According to PBEsol ΔSCF on r2SCAN+rVV10 geometries, a surface Al atom (bonded to 5 O, and to Cl of the adsorbate; 2.0 Å below the adsorbate-free surface's top heavy atom) beside the adsorbed product of the step O-H* + HfCl4 → O-HfCl3* + HCl on OH-terminated amorphous Al2O3 (7.2 OH nm⁻²) (surface concentration Γ = 0.90 nm⁻²) (remark: its lab check passed, but had no case like this; one small patch, and a learned potential made the glass; the surface is metastable, as it has a lower form; the product may have lower forms) has an aluminum 2p3/2 core-electron binding energy shift (ΔCEBE) from the same level in the substrate of 0.44 eV.